Calculated properties

compound	case	method	remark	result
amorphous InGaZnO4 of low density (5.53 g/cm³)	O atom (bonded to 2 Ga and 1 Zn; 3.15 Å from the defect) at an O vacancy holding one H (charge +1; as H on metal; the missing O was bonded to 1 In, 2 Ga and 1 Zn; nearest metals Ga at 1.7 Å, In at 2.5 Å, Ga at 2.6 Å, Zn at 2.7 Å and Ga at 3.4 Å)	r2SCAN	such values missed their lab check; a learned potential made the glass	nuclear quadrupole coupling constant C_Q of ¹⁷O 5.14 MHz; quadrupolar asymmetry 0.60
amorphous SiO2 surface bearing 4.1 OH groups per nm²	reaction Ru(tmm)(CO)3 → Ru(tmm)(CO)2* + CO (Ru(tmm)(CO)3 = tricarbonyl(trimethylenemethane)ruthenium) at a full inhibitor layer of CF3COOH (bound by CF3COOH + OH* → C2O2F3* + H2O; 3.4 per nm²), 1.45 nm² periodic slab model	r2SCAN+rVV10	not checked against measurements; one patch of a glass that a learned potential made; the slab has a lower form	energy of the adsorbed products relative to the separated reactants 1.41 eV
RuO4 on a fluorinated monoclinic HfO2(001) slab with 7.6 F in bridging sites per nm²	molecularly adsorbed at 0.95 per nm²	r2SCAN+rVV10	not checked against measurements; one of several forms of this termination; the surface is metastable, as it has a lower form	adsorption energy E_ads (negative = exothermic) -0.85 eV
reaction RuO(dmpd)* → Ru(dmpd)* + O* on Ru(0001)	dmpd: 2,4-dimethylpentadienyl	rev-vdW-DF2	this method puts whole depositions too far uphill	surface reaction energy ΔE, each adsorbate in its own cell -0.22 eV